{"formula": "Sr2ZnFeO6", "sg": "Fm-3m", "xc": "r²SCAN+U", "interband part of Im ε(ω) at a photon energy of 0.5 eV": 8.5, "interband part of Im ε(ω) at a photon energy of 0.75 eV": 3.2, "interband part of Im ε(ω) at a photon energy of 1 eV": 1.4, "interband part of Im ε(ω) at a photon energy of 1.25 eV": 1.0, "interband part of Im ε(ω) at a photon energy of 1.5 eV": 6.3, "interband part of Im ε(ω) at a photon energy of 2 eV": 8.8}
{"formula": "LiFeSe4O10", "sg": "Pnc2", "xc": "r²SCAN+U", "number of 3d electrons per iron atom in filled states": 5.6, "barycentre of the filled part of the Fe 3d band referenced to the valence band edge E_v [eV]": -6.31, "number of 4p electrons per selenium atom in filled states": 2.1, "barycentre of the filled part of the Se 4p band referenced to the valence band edge E_v [eV]": -5.15, "number of 2p electrons per oxygen atom in filled states": 4.8, "barycentre of the filled part of the O 2p band referenced to the valence band edge E_v [eV]": -3.06}
{"formula": "HfAu2Zn3", "sg": "P6/mmm", "xc": "r2SCAN meta-GGA", "volume per atom [Å3/atom]": 16.6}
{"formula": "Ti2Mn2CoIrSi2", "sg": "P-4m2", "xc": "r2SCAN meta-GGA", "average Bader volume per Ti atom [Å3]": 8.5, "average Bader volume per Mn atom [Å3]": 11.5, "average Bader volume per Co atom [Å3]": 13.0, "average Bader volume per Ir atom [Å3]": 19.1, "average Bader volume per Si atom [Å3]": 12.3}
{"formula": "ScMgAg2", "sg": "Fm-3m", "xc": "r2SCAN meta-GGA", "formation energy per atom [eV per atom]": -0.26}
{"formula": "Bi4Cu3V2O14", "sg": "P-1", "xc": "r²SCAN+U", "energy above the hull (EAH) [meV atom⁻¹]": 0.0, "calculated density [g/cm^3]": 7.25, "energy of formation including the spin-orbit interaction [eV per atom]": -1.509}
{"formula": "Ba3Ag2", "sg": "I4/mmm", "xc": "r²SCAN+rVV10", "wavelength of the dip in R(λ) [nm]": 530, "R_min at the reflectivity dip [%]": 30}
{"formula": "GdCr2Al20", "sg": "Fd-3m", "xc": "r2SCAN meta-GGA", "saturation magnetization [T]": 0.32, "spin polarization P at the Fermi energy [%]": 3}
{"formula": "Sc4CuAl3", "sg": "P4/mmm", "xc": "r2SCAN meta-GGA", "copper electric field gradient (V_zz) [×10²¹ V/m²]": 0.42, "EFG asymmetry parameter η at the Cu site": 0.00, "magnitude of e²qQ/h at the Cu site [MHz]": 2.23, "highest NQR transition frequency for Cu [MHz]": 1.11}
{"formula": "CuHgUI6", "sg": "C2", "xc": "r²SCAN+rVV10", "absolute value of the spin moment μ_S at the U site (SOC included) [μ_B]": 2.34}
{"formula": "Cs2InAs", "sg": "Amm2", "xc": "HSE06 hybrid DFT", "computed bandgap [eV]": 0.67}
{"formula": "IrPdZnAl", "sg": "P4mm", "xc": "r2SCAN meta-GGA", "real permittivity ε′ at 633 nm": -3.0, "imaginary part of the dielectric function at 633 nm": 17}